DFT results

W2PtPd3 in Pmm2 by WC → density of states within about 0.2 eV of the Fermi energy 0.563 states/eV per atom
In3Al2N3Sb2 in R3m by r²SCAN → E_f -0.1 eV atom⁻¹
Zn2PbSiN4 in Pm by PET-OMAD-S (machine-learned potential) (remark: without LO-TO splitting) → highest optical phonon frequency at Γ 860 cm-1
V4ZrS5Se5 in P3m1 by LDA → net spin moment 0.2 μ_B/atom